Simulation summary

According to HSE12s, the (101̄0) facet of Cu₃Ge (space group P6₃/mmc, No. 194) (13.6-Å-thick slab) has a computed E_g of 0.0 eV.
According to mBEEF, Au substituting for Ag in Ba2AgZn3 (space group Fmmm) (1 in 4) has a DOS near E_F (about ±0.4 eV) of 0.703 states/eV per atom.